{"compound": "Cu2ZnSiSSe3", "space_group": "Cm", "system": "+1.6% biaxial strain in the (001) plane", "method": "PBE0", "remark": "without LO-TO splitting", "top zone-centre optical mode [1/cm]": 467}